Computed values

Compound & Case & Functional & Remark & Result \\
\hline
LaF$_3$(0001) surface & ligand transfer F* + TiCl4 → Cl* + TiFCl3, which hands Cl to a top La atom (originally bonded to 9 F; already with 2 Cl in place of as many F), 1.33 nm² supercell & rev-vdW-DF2//r2SCAN+rVV10 & not checked against measurements & adsorption energy before reaction (negative if bound) -0.95 eV \\
clean AlN(0001)-2×2 with Al adatoms & reaction Zn(C2H5)2(g) → ZnC2H5* + C2H5* (dissociative adsorption; ZnC2H5 goes to the Al adatom and C2H5 to the Al rest atom) at an adatom and the nearest rest atom (bare Al and bare Al), 1.00 nm² cell & HSE06-D3(BJ)//r2SCAN+rVV10 & not checked against measurements & adsorption energy before reaction (negative if bound) -1.15 eV; reaction energy (from the separated reactants to the product) -2.43 eV \\
β-phase Si$_3$N$_4$(0001) at coverages of 6.0 NH$_2$ nm⁻² and 6.0 NH nm⁻² & reaction N-H* + [Cu(iPr-amd)]2 → N-Cu2(iPr-amd)* + HiPr-amd (first ligand exchange; iPr-amd = N,N'-diisopropylacetamidinato), cell area 1.50 nm² & HSE06-D3(BJ)//r2SCAN+rVV10 & not checked against measurements & adsorption energy before reaction (negative if bound) -1.45 eV; reaction energy (from the separated reactants to the separated products) 0.19 eV; reaction energy (from the separated reactants to the separated products, at the best site found) -0.17 eV; reaction energy (from the separated reactants to the adsorbed products, before desorption) -0.82 eV; desorption energy of the gaseous product 1.00 eV \\
bare α-Al2O3(0001) & reaction SiCl4 → SiCl3* + Cl* (dissociative adsorption), cell area 1.37 nm² & rev-vdW-DF2//r2SCAN+rVV10 & not checked against measurements & adsorption energy before reaction (negative if bound) -0.63 eV; reaction energy (from the separated reactants to the product) -1.85 eV; reaction energy (from the separated reactants to the product, at the best site found) -2.01 eV \\